Q: What does MACE-MPA-0 (machine-learned potential) give for GeSi3 (I-42d) (+3% uniaxial strain along [100])?
A: The frequency of the lowest Γ-point optical mode (negative values denote imaginary frequencies) is 123.7 1/cm.

Task: estimate the GGA-PBEsol result for Bi2ScO4F (C2/m, #12).
Answer: frequency of the lowest Γ-point optical mode (negative values denote imaginary frequencies) 61.82 1/cm, one-third of the trace of the high-frequency dielectric tensor 6.117 and directionally averaged long-wavelength refractive index 2.473

Task: estimate the PET-OMAD-S (machine-learned potential) result for In2Al2NAs3 (Amm2).
Answer: frequency of the lowest Γ-point optical mode (negative values denote imaginary frequencies) 30.03 1/cm

Task: estimate the PET-OMat-S (machine-learned potential) result for VIr (P4/mmm, #123) (on the lattice of VNi).
Answer: frequency of the lowest Γ-point optical mode (negative values denote imaginary frequencies) 230.7 1/cm